Simulation summary

According to r2SCAN molecular dynamics, the recoil ejection of F from the surface of Si(100)-(2×1), with one H on each dimer atom, then modified (H replaced by F: 6.8 per nm²) (kick along the outward normal to the F atom, which has 1 F-Si bond to the surface and is outermost, 1.18 nm² cell at 0 K, one trajectory after a recoil of 6.914 eV) has a potential energy change at 6.73 fs of 1.66 eV, a potential energy change at 14.88 fs of 3.40 eV, a potential energy change at 25.39 fs of 4.63 eV, a potential energy change at 36.53 fs of 5.37 eV, a potential energy change at 53.04 fs of 5.86 eV and a potential energy change at 72.19 fs of 5.93 eV. According to r2SCAN molecular dynamics, the recoil ejection of F from the surface of (110)-oriented tungsten with 10.6 × 10¹⁴ fluorine atoms/cm² added to its bare surface (kick along the outward normal to the F atom, which has 2 F-W bonds to the surface and is outermost, 0.85 nm² cell at 0 K, one trajectory after a recoil of 5.636 eV) has a potential energy change at 7.4 fs of 1.23 eV, a potential energy change at 16.26 fs of 2.83 eV, a potential energy change at 25.55 fs of 3.80 eV, a potential energy change at 39.61 fs of 4.40 eV and a potential energy change at 56.31 fs of 4.57 eV. At the r2SCAN molecular dynamics level, the recoil ejection of Br from the surface of initially bare monoclinic HfO2(-111), then modified (O replaced by 2 Br: 0.8 per nm²) (kick along the outward normal to the Br atom, which has 2 Br-Hf bonds to the surface and lies 0.20 Å below the highest atom, 1.31 nm² cell at 0 K, one trajectory after a recoil of 5.881 eV) (remark: the fragment may still share charge with the slab where its flight was stopped) shows a potential energy change at 14.98 fs of 0.63 eV, a potential energy change at 30.81 fs of 1.60 eV, a potential energy change at 45.37 fs of 2.32 eV, a potential energy change at 63.37 fs of 2.96 eV, a potential energy change at 84.37 fs of 3.50 eV and a potential energy change at 105.37 fs of 3.88 eV.